PW91 run on Hf2ZrTi2N5 (I4/mmm), (110) surface, 4.4 Å film finished: work function = 1.98 eV
PBEsol run on hexagonal WSi2 (P6222), (0001) surface, 6.6 Å film finished: work function = 4.39 eV; vs expt.: WSi2 (I4/mmm): work function 4.62 eV
PBE run on ordered BaGe₀.₅Si₀.₅, (010) thin film, with a thickness of about 8 Å, orientation given in the ordered crystal's own axes finished: work function = 3.09 eV
PW91 run on (010)-oriented ordered Hf₀.₅Zr₀.₅Si surface (Pmc2₁), 15.9 Å thick film finished: work function = 3.89 eV
LDA run on GaIn₂S₄ (P3m1), 2D sheet, 2-layer-thick film (remark: doubtful) finished: work function = 4.13 eV
r2SCAN run on (0001)-oriented A7 Sb surface, 14.7 Å thick film finished: work function = 4.24 eV; vs expt.: Sb (R-3m): work function 4.7 eV
r2SCAN+rVV10 run on (001)-oriented GaPd₂ surface (Pnma), 3.9 Å thick film finished: work function = 4.65 eV
LDA run on (11-20)-oriented WTiCN surface (P3m1), 8.6 Å thick film finished: work function = 4.45 eV
PBEsol run on FeMnB₂, (100) thin film, approximately 7 Å thick, indexed in the ordered unit cell, with Os on the outermost Fe sites finished: work function = 5.08 eV
PBE run on (110)-oriented Pd₅Ti₃ surface (P4/mmm), 9.3 Å thick film finished: work function = 4.37 eV
LDA run on PtTe₂, (10-10) thin film, slab thickness of about 14 Å finished: work function = 5.04 eV
r2SCAN run on Ba2N (R-3m), (11-20) surface, 9.9 Å film finished: work function = 2.15 eV